DFT results

According to DFT (r2SCAN), monoclinic Li5 Nd9 O48 Ti16 (space group No. 6) has an atomic volume of 11.6 Å³ per atom.
At the DFT (r2SCAN) level, Ba3TlN (space group Pnma) shows an atomic volume of 34.9 Å³ per atom.
At the DFT (r2SCAN) level, Ti5SiSb2 (space group I4/mcm) shows an atomic volume of 17.3 Å³ per atom.
According to DFT (r2SCAN), CsSbAsF7 (space group P1) has an atomic volume of 18.6 Å³ per atom.